First-principles data

- RuIr4Co3 (P2): PBEsol average volume per atom 12.7 Å3/atom